With LC-ωPBE + transition-state theory with a kT/h prefactor, we obtain for a Si dangling bond (backed by three Si) near the interface of SiO2 on Si(001) (model 3) (0.8 Å into the Si from interface 2, total charge 0, reaction: Si• + H2 → Si-H + H) (remark: one path at one site in one model; the same calculation in HSE06 missed its lab check) a log10(k_forward [s⁻¹]), ZPE included, at 125 °C of 1.8 and a log10(k_forward [s⁻¹]), ZPE included, at 400 °C of 6.6.